Simulation summary

- CSi3O8 (space group Cmmm): PBE directional harmonic mean hole mass ⟨1/m<sub>h</sub>*⟩⁻¹ 1.466 m_0
- orthorhombic CsSrBr<sub>3</sub> (space group Pnma): MACE-MPA-0 (machine-learned potential) atomic volume 41.7 Å3/atom
- BaCaMg4P4 (space group P2/m): PBEsol average electron effective mass 0.36 m_0
- hexagonal Sc<sub>2</sub>GaAlO<sub>6</sub> (space group P-6m2): PBEsol directional harmonic mean hole mass ⟨1/m<sub>h</sub>*⟩⁻¹ 1.135 m_0, G<sub>H</sub> 91.94 GPa, modulus of elasticity (Hill average) 238.7 GPa, single-crystal elastic constant C11 308.8 GPa, single-crystal elastic constant C12 153.7 GPa
- cubic NiHg<sub>4</sub> (space group Im-3m): PBEsol density of states within about 0.2 eV of the Fermi energy 0.252 states/eV per atom
- HfNb2TiC4 (space group C2/m), +2.4% biaxial strain in the (001) plane: PBEsol density of states within about 0.2 eV of the Fermi energy 0.333 states/eV per atom, E(ε) − E(0) 23.59 meV atom⁻¹, direction-averaged in-plane stress σ<sub>ip</sub> (positive for tension) 13.97 GPa
- monoclinic ZrTa<sub>4</sub>C<sub>5</sub> (space group C2/m), -2.4% equibiaxial strain in (001): LDA density of states within about 0.2 eV of the Fermi energy 0.290 states/eV per atom
- rhombohedral Co<sub>2</sub>Pd<sub>2</sub>Mn (space group R3m), -1.2% equibiaxial strain in (0001): PBEsol (remark: doubtful) magnetic moment 1.47 μ_B/atom
- trigonal In<sub>2</sub>GaPSb<sub>2</sub> (space group P3m1): LDA (remark: doubtful) single-crystal elastic constant C44 25.41 GPa, Poisson's ratio (Voigt–Reuss–Hill average) 0.283, hardness (Vickers, empirical estimate) 4.231 GPa, longitudinal acoustic velocity (polycrystalline average) 4.095 km s⁻¹, transverse elastic wave velocity in the polycrystal 2.252 km s⁻¹, Debye temperature derived from elastic moduli 243.9 K
- tetragonal Sr<sub>2</sub>TiSnO<sub>6</sub> (space group P4/mmm): PBEsol (remark: without LO-TO splitting) highest optical phonon frequency at Γ 771 cm-1
- Ag3MnFe2O6 (space group P-3m1): PBE+U calculated E<sub>g</sub> sampled on the k-grid (possibly larger than the full-zone gap, set to 0 when less than 0.1 eV) 0.00 eV
- cubic Zr<sub>3</sub>VO<sub>8</sub> (space group Pm-3m), at p = 8 GPa: LDA density of states within about 0.4 eV of the Fermi energy 0.211 states/eV per atom, spin polarization P close to the Fermi level 99.40 %, maximum atom-resolved spin moment 1.013 μ_B
- trigonal SiH (space group P-3m1), -3% (0001) biaxial strain, out-of-plane dimension fixed: LDA directional harmonic mean hole mass ⟨1/m<sub>h</sub>*⟩⁻¹ 0.288 m_0, E(ε) − E(0) 15.62 meV atom⁻¹, direction-averaged in-plane stress σ<sub>ip</sub> (positive for tension) -5.359 GPa
- tetragonal NbZr<sub>2</sub>O<sub>6</sub> (space group I4/mmm), +3.6% equibiaxial strain in (110): PBEsol density of states within about 0.2 eV of the Fermi energy 0.547 states/eV per atom, E(ε) − E(0) 46.83 meV atom⁻¹, direction-averaged in-plane stress σ<sub>ip</sub> (positive for tension) 18.93 GPa
- Ti3VC2N2 (space group R-3m): r2SCAN density of states within about 0.2 eV of the Fermi energy 0.402 states/eV per atom
- monoclinic Li<sub>5</sub>Mn<sub>2</sub>Fe<sub>5</sub>O<sub>12</sub> (space group C2): PBE+U a 5.148 Å, b-axis lattice constant 9.060 Å, unit-cell parameter c 10.01 Å, conventional unit-cell parameter β 101.4 degrees